First-principles data

BaZnOS(110) on top of Ba<sub>4</sub>As<sub>2</sub>O(110) | r2SCAN+rVV10 | work of separation 1.35 J/m² | shortest distance across 1.95 Å | interface dipole 1.69 eV
ScRh<sub>3</sub>(100) on top of Bi<sub>2</sub>GeO<sub>5</sub>(100) | r2SCAN+rVV10 (remark: this method failed a lab check: work of separation) | work of separation 2.93 J/m²
F-43m ZnTe(110) on Fm-3m Na2Se(111) | r2SCAN+rVV10 | work of separation 0.197 J/m² | shortest distance across 3.12 Å | interface dipole 0.269 eV
Im-3m Li(100) on Fm-3m TiC(100) | r2SCAN+rVV10 | work of separation 1.64 J/m² | shortest distance across 2.04 Å | contact potential -1.48 eV
ZnF<sub>2</sub>(110) on top of ScVO<sub>4</sub>(101), lattice match 3 | r2SCAN+rVV10 | work of separation 0.654 J/m² | shortest distance across 1.98 Å | interface dipole 0.957 eV
Os(10-11) on top of Au(111) | r2SCAN+rVV10 | work of separation 3.44 J/m² | shortest distance across 2.70 Å | contact potential 0.212 eV
SnO/PtSe<sub>2</sub> bilayer | r2SCAN+rVV10 with HSE06 band edges | electron barrier from the lower sheet into the upper 1.77 eV
Al<sub>0.1875</sub>Ga<sub>0.8125</sub>N/In<sub>0.3125</sub>Al<sub>0.6875</sub>N heterojunction, coherently strained to (0001)-oriented Al<sub>0.1875</sub>Ga<sub>0.8125</sub>N | HSE06 + SOC | electron barrier from the first layer into the second -0.462 eV | calculated first layer's gap 3.60 eV
P6/mmm SrAg5(10-10) on Fm-3m TiC(100) | r2SCAN+rVV10 | work of separation 1.53 J/m² | shortest distance across 2.23 Å | contact potential -1.46 eV
V(110) bonded to HfO<sub>2</sub>(110) (polar orthorhombic hafnia type) | r2SCAN+rVV10 with HSE06 band edges | electron barrier 1.51 eV
P63/mmc TaS2(0001) on P4/nbm BaAl2Te4(100) | r2SCAN+rVV10 with HSE06 band edges (remark: this method failed a lab check: a barrier's change between two metals on one substrate) | electron barrier 1.81 eV | hole barrier 0.203 eV
In<sub>2</sub>O<sub>3</sub>(100)/ZnP<sub>2</sub>(001) | r2SCAN+rVV10 with HSE06 band edges | valence offset (film less substrate) -1.76 eV | conduction offset (film less substrate) -1.28 eV
Mg3ZnTe4 (P-43m) | r2SCAN meta-GGA | work of adhesion to Ag(111) by r2SCAN 0.50 J/m² | wetting ratio with Ag(111) by r2SCAN 0.28
P-62m Pd2Si(11-21) on Fm-3m ScSb(100) | r2SCAN+rVV10 | work of separation 1.58 J/m² | shortest distance across 2.63 Å | contact potential 0.786 eV
rhombohedral GeTe(11-20)/GeSb<sub>2</sub>Te<sub>4</sub>(0001) | r2SCAN+rVV10 with HSE06 band edges | valence offset (film less substrate) -0.0771 eV | conduction offset (film less substrate) 0.401 eV
Sr<sub>3</sub>GeO(010) on top of hexagonal CdS(11-20) | r2SCAN+rVV10 | work of separation 1.21 J/m² | shortest distance across 2.23 Å | interface dipole -2.83 eV